Calculated properties

When TaMnIr2 (#123) (120° spin spiral) is calculated with LDA, the calculated electronic band gap is 0.00 eV. When SrRh2SiGe (Fmm2) (Fmm2 order) is calculated with MACE-MPA-0 (machine-learned potential), the bulk modulus B0 is 75 GPa. When monoclinic ZnWO4 is calculated with PBEsol+U, the calculated electronic band gap is 2.95 eV. We ran WC on Ta2HfGe3C6 (#156) and found that its calculated electronic band gap is 0.00 eV. We ran SCAN on Al3Cu4 (#139) (cell parameters taken from Ti3Cu4) and found that its DOS near EF (about ±0.2 eV) is 0.185 states/eV per atom. When TlMgSbBr6 (P-31m) is calculated with HSE06, the average volume per atom is 38.5 Å³/atom. When Cs3Au2I (#123) is calculated with LDA, the wavenumber of the lowest-lying optical phonon at the Brillouin zone centre (negative if imaginary) is 31.59 1/cm. When Nb3WSi2C6 (#156) is calculated with HSE06, the DOS near EF (about ±0.4 eV) is 0.302 states/eV per atom. When HfTiMo2N2 (#6) is calculated with MS-PBEl, the average volume per atom is 12.7 Å³/atom. We ran HSE06 on NiAs-type BaO (-1% biaxial strain parallel to (10-10)) and found that its lattice parameter c is 6.528 Å, its density ρ is 6.311 g/cm3, its mean nearest-neighbour distance is 2.715 Å, its shortest Ba–neighbor distance in the first coordination shell is 2.715 Å, its longest Ba bond length in the first coordination shell is 2.743 Å and its out-of-plane strain normal to (10-10) is 0.865 %. In the lab, unstrained BaO (halite type, Fm-3m) shows a density of 6.02 g/cm³. We ran MS0 on NaScW2O8 (#164) (remark: doubtful) and found that its hole effective mass (harmonic mean over directions) is 3.566 mₑ. We ran PET-MAD-S 1.6 (machine-learned potential) on Hf2Nb2Ge3 (#12) (remark: without LO-TO splitting) and found that its highest Γ-point phonon frequency is 274 1/cm. When CsRbK4Cl6 (C2/m) is calculated with HSE06, the average volume per atom is 34.6 Å³/atom. We ran PBEsol on Fe2CoPt3 (#65) (under 10 GPa pressure) and found that its DOS near EF (about ±0.4 eV) is 0.934 states/eV per atom, its DOS spin polarization near EF is -37.31 % and its max. atomic spin moment ms is 2.885 μB. When Ta3WAl12 (#71) (+2% biaxial strain parallel to (001)) is calculated with SevenNet-l3i5 (machine-learned potential), the energy relative to the unstrained structure is 8.317 meV/atom and the average in-plane stress (tensile positive) is 4.154 GPa. We ran SCAN+rVV10 on Hf3TiC2O2 (#164) (remark: doubtful: it includes the strain energy of another functional's geometry) and found that its heat of formation is -1.94 eV atom⁻¹. We ran SevenNet-0+D3(BJ) (machine-learned potential) on RbAgSiF6 (#149) and found that its heat of formation is -2.65 eV atom⁻¹. We ran PBEsol on GeCu3O4 (#7) and found that its density ρ is 5.774 g/cm3, its mean nearest-neighbour distance is 1.837 Å, its cell parameter a is 5.375 Å, its cell length b is 6.806 Å, its lattice parameter c is 5.334 Å and its ∠(a, c) of the conventional cell is 105.3 °. When C3H5NSe2 (#2) is calculated with r2SCAN+D4, the hole effective mass (harmonic mean over directions) is 1.551 mₑ. When WNb2MoAs4 (Pmm2) is calculated with SCAN (remark: doubtful: it includes the strain energy of another functional's geometry), the heat of formation is -0.39 eV atom⁻¹. We ran HSE06 on AuTlCl4 (#12) and found that its calculated electronic band gap is 2.25 eV. We ran PBEsol on BaBi2Ga2O7 (#155) and found that its heat of formation is -1.82 eV atom⁻¹. When Y2MnZrS6 (#146) (parallel spins) is calculated with DD-RSH-CAM, the magnetic moment per atom is 0.50 μB/atom. We ran r2SCAN+rVV10 on Sr5Ga5Sn (#187) and found that its DOS near EF (about ±0.4 eV) is 0.334 states/eV per atom.